With r2SCAN meta-GGA, we obtain for the (100) surface of V8N (P42/mnm) (4.3 Å film) a workfunction of 4.62 eV.

With HSE06 hybrid DFT, we obtain for a (100) slab of Fe2CaSiP (~8 Å thick, outermost Ca replaced by Y) (remark: doubtful: the cells may differ in a second way, such as a distortion that only some of them made, so their differences needn't come from the stated change) a density of electronic states g(E) within roughly 0.2 eV on either side of the Fermi level of 0.189 states/eV per atom, a spin polarization P close to the Fermi level of 39.16 % and a maximum local spin moment of 2.627 Bohr magnetons.

Calculations on an indium atom occupying a palladium lattice site in CuPt-type AgPd (1 out of 16) with HSE06 hybrid DFT (remark: doubtful) yield a substitution energy E_sub of -1.31 eV.

With MS1, we obtain for A15 IrTi3 a density of electronic states g(E) within roughly 0.4 eV on either side of the Fermi level of 1.255 states/eV per atom.

With r2SCAN meta-GGA, we obtain for a neutral molybdenum vacancy in B2 W0.5Mo0.5 (32-site supercell) a density of electronic states g(E) within roughly 0.4 eV on either side of the Fermi level of 0.473 states/eV per atom.

With HSE06 hybrid DFT, we obtain for a neutral copper-on-cobalt antisite in Sn2Co2CuAg3 (R-3m) (32-site supercell) a density of electronic states g(E) within roughly 0.4 eV on either side of the Fermi level of 0.239 states/eV per atom and a spin polarization P close to the Fermi level of -17.33 %.

Calculations on a neutral selenium vacancy (next to 2 Al and 1 As) in AlAsSe3 (C2/m) (30-atom supercell, elemental reference states) with vdW-DF-C09 (remark: doubtful: it includes the strain energy of another functional's geometry) yield an E_f of 2.05 eV.

With DFT (PBEsol), we obtain for K2BC3N3(010) (Fdd2) (film thickness 10.0 Å) an E_surf of 0.19 J m-2.

With rVV10+SOC, we obtain for CoMnSe2 (P-4m2) (remark: doubtful) a net magnetization of 0.37 μ_B/atom.

Calculations on a rubidium atom occupying a potassium lattice site in KBS2 (potassium metathioborate) (R-3c) (1 out of 6) with HSE06 hybrid DFT yield an a-axis lattice constant of 15.75 Å, a c of 8.731 Å, a mean dopant–neighbour distance over the 9 closest atoms of 3.489 Å and a change in average atomic volume of 1.771 %.

Calculations on InPtY2(110) (P4/mmm) (film thickness 5.0 Å) with optB88-vdW (remark: doubtful: it includes the strain energy of another functional's geometry) yield an E_surf of 1.15 J m-2.

With DFT (PBEsol), we obtain for a boron atom occupying a carbon lattice site in ZnAuHf4C2 (P-6m2) (1 out of 8) a density of electronic states g(E) within roughly 0.4 eV on either side of the Fermi level of 0.627 states/eV per atom.

Calculations on μ-Ni7Ta6 with DFT (PBEsol) yield a density of electronic states g(E) within roughly 0.4 eV on either side of the Fermi level of 1.002 states/eV per atom, a Voigt–Reuss–Hill shear modulus of 109.1 GPa, a Hill Young's modulus EH of 283.9 GPa, an elastic stiffness c11 of 400.8 GPa, an elastic stiffness c12 of 172.4 GPa and an elastic stiffness c13 of 144.0 GPa.

Calculations on Zn2Au2YSr (P-3m1) with PET-OMAD-S (machine-learned potential) yield an enthalpy of formation of -0.63 eV per atom.

With r2SCAN meta-GGA, we obtain for PtZn7Ag (Fmm2) a crystallographic density Dx of 9.757 g/cm³, an average nearest-neighbour interatomic distance of 2.660 Å, an a-axis lattice constant of 3.864 Å, a length of lattice vector b of 11.57 Å, a c of 11.58 Å and a mean Zn–neighbor distance (12 nearest neighbors) of 2.726 Å.

Calculations on a silver atom occupying a tin lattice site in Sn2Sr3O7 (Cmcm) (1 out of 8) with HSE06 hybrid DFT yield a computed widest band gap in the vicinity of the Fermi level of 1.771 eV, a computed E_gap (HOMO-LUMO) of 1.330 eV, a total spin moment ms of the cell of 1 Bohr magnetons and a maximum local spin moment of 0.362 Bohr magnetons.